Calculated properties

1. ZrV3O9 in Cc, (110) surface, ending in O over O, O and ZrVO and, on the other side, ending in V over O: r2SCAN+U avg. surface energy γ_s 0.66 J/m2, isotropic part of the mean tensile surface stress 0.1 N/m
2. Tm3Fe4Ge4 in Immm, (101) surface plane, terminated by a half-occupied layer of Tm, with Tm and Ge beneath: DFT-r2SCAN Δz of surface Tm (positive away from the slab center) -0.43 Å